We ran PBE on TaMo3 in Fm-3m and found that its volumetric mass density is 11.94 g/cm3, its avg. NN distance r_NN is 2.766 Å, its lattice parameter a is 6.389 Å, its mean interatomic distance between molybdenum and its 8 nearest neighbouring atoms is 2.766 Å and its mean interatomic distance between tantalum and its 8 nearest neighbouring atoms is 2.766 Å. We ran PBE+D3 on the (11-20) surface of InGa2SbAs2 in P3m1 (6.4 Å film) and found that its conduction band minimum below the vacuum level is 4.48 eV. We ran optB88-vdW on PdCoFe2 in Pmma and found that its magnetic moment per atom is 1.92 μB/atom. When Ca3AsPO8 in R3m is calculated with r2SCAN (remark: doubtful: the cell and its end members may not have kept one structure), the enthalpy of mixing ΔH_mix from the R-3m end members Ca3P2O8 and Ca3As2O8 is 11.22 meV per atom. We ran PBEsol on a neutral vacancy on the oxygen sublattice (V_O) (site 1 of 2) in Nb3Ba2KO9 in P-3m1 (30-site supercell) and found that its electronic density of states near the Fermi level (within about 0.4 eV) is 0.305 states/eV per atom. When Sc8AlYN10 in Cmmm is calculated with PET-OMat-S (machine-learned potential), the VRH shear modulus G is 144.9 GPa, the Young's modulus (Voigt–Reuss–Hill average) is 346.6 GPa, the largest normal-mode wavenumber at the simulation cell's Brillouin-zone center is 629.9 1/cm, the enthalpy of mixing ΔH_mix from the I4/mmm end members YSc4N5 and AlSc4N5 is 23.33 meV per atom, the Poisson's ratio (Voigt–Reuss–Hill average) is 0.196 and the isotropic aggregate V_P is 9.344 km/s. We ran r2SCAN on In3PAsSb in Imm2 and found that its volume per atom is 29.6 Å3/atom. We ran LDA on a free-standing 2D crystal of 2H-tungsten telluride (1-layer-thick film) and found that its hole effective mass m_h* harmonically averaged over directions is 0.404 m₀. When a neutral W-on-Mo antisite (site 1 of 2) in WMo3Se8 in P-6m2 (36-atom cell) is calculated with PBE+D3(BJ), the avg. 1NN radial relaxation around the defect (+ outward, − inward) is 0.003 Å and the largest displacement magnitude among host-lattice atoms is 0.005 Å. When the (11-20) Al2Ga3As5 surface in R3m (8.0 Å thin film) is calculated with PBEsol, the ionisation energy is 5.13 eV. When the (11-20) surface plane of LiAlS2 (lithium aluminum disulfide) in R3m (5.7 Å thin film) is calculated with PBE+D3(BJ), the ionisation energy is 6.20 eV. We ran WC on the (0001) 4H-elemental silver surface (4.7 Å thin film) (remark: doubtful: the k-mesh, or the interpolation on it, may be too coarse) and found that its vacuum work function is 4.57 eV. In experiments on Ag (Fm-3m), the work function is 4.7 eV (photoelectric). When TaAlCSi in R3m is calculated with PBEsol, the electronic density of states near the Fermi level (within about 0.4 eV) is 0.275 states/eV per atom. We ran revPBE+D3(BJ) on the (11-20) surface of Li2Ag2Cl3Br in R3m (9.5 Å film) (remark: doubtful: it includes the strain energy of another functional's geometry) and found that its E_surf is 0.77 J/m². When the (11-20) surface of ZnSiAsSb in R3m (4.1 Å film) is calculated with PBE, the ionisation energy is 5.03 eV. We ran LDA on a sheet of brucite MgH2O2 in P-3m1 (1 layer) (remark: doubtful) and found that its electron band mass is 0.51 m₀.